DFT results

hydroxylated α-cristobalite SiO2(101) (single silanols, 4.9 OH/nm²), reaction O-P(NMe2)2* + H2O → O-P(NMe2)(OH)* + HNMe2 (co-reactant's ligand exchange; following O-H* + P(NMe2)3 → O-P(NMe2)2* + HNMe2; the grafted P is bonded to one O of the surface), lateral cell size 1.63 nm²; r2SCAN+rVV10 (remark: charges from the smooth valence density); QTAIM charge on the reacting P atom at the transition state 1.93 e; QTAIM charge on the reacting N atom at the transition state -1.16 e; QTAIM charge on the reacting O atom at the transition state -1.27 e; QTAIM charge on the reacting H atom at the transition state 0.47 e